Calculated properties

An As_Si center in TiIrCoSi (F4̄3m, #216) (1 in every 8 substituted) was studied in GGA-PBEsol (remark: not the ground state), where its ΔE_sub equals 1.88 eV. The (110) surface of Fr2KYBr6 (Fm-3m) (8.2 Å film) was studied in SG4 (remark: doubtful: it includes the strain energy of another functional's geometry), where its surface energy σ equals 0.09 J/m^2. Within GGA-PBEsol, Co₄NiCu₂ (R3̄m, #166) is found to have a formation energy from the elements of 0.04 eV/atom. An Ir_Pt center in PtPd₃P (C2/m, #12) (1 in every 6 substituted) was studied in SG4, where its N(E) within ~0.4 eV of E_F equals 0.532 states/eV per atom. A (110) surface slab of YMnAu₄ (slab thickness of about 8 Å) was studied in r2SCAN meta-GGA, where its magnetic moment per atom equals 0.76 μB per atom. La2ZnVO6 (R-3) was studied in GGA-PBEsol, where its N(E) within ~0.4 eV of E_F equals 0.362 states/eV per atom, its degree of spin polarisation around E_F equals 96.40 % and its maximum site-projected spin moment equals 0.787 μB. A Zn_Ag center (13-fold site) in Ag₂Cu₃ (P4/nmm, #129) (1 in every 16 substituted) was studied in r2SCAN meta-GGA, where its cell length a equals 2.895 angstrom, its c-axis lattice parameter equals 16.36 angstrom, its ⟨d_NN⟩ (dopant site, 13-fold coordination) equals 2.807 angstrom and its relative change in mean atomic volume equals -0.659 %. LaCr₂Si₂C (P4/mmm, #123) was studied in r2SCAN meta-GGA, where its N(E) within ~0.4 eV of E_F equals 0.520 states/eV per atom, its degree of spin polarisation around E_F equals -4.56 % and its maximum site-projected spin moment equals 1.422 μB. Within GGA-PBEsol, LuSbO₄ (P4/nbm, #125) is found to have a directionally averaged hole effective mass (harmonic mean) of 2.290 m0 and a highest Γ-point phonon frequency of the simulation cell of 730.5 1/cm. Within BLYP, the (112̄0) surface of In₄AlN₂As₃ (R3m, #160) (d_slab = 5.9 Å) is found to have an E_vac − E_CBM of 4.14 eV. The (11-20) surface of WTi2VC4 (R3m) (4.5 Å film) was studied in SOGGA, where its N(E) within ~0.2 eV of E_F equals 0.610 states/eV per atom. The (101̄0) surface of Ti₃Cu₄Si₂ (P6̄2m, #189) (d_slab = 20.9 Å) was studied in r2SCAN meta-GGA, where its surface energy σ equals 2.34 J/m^2.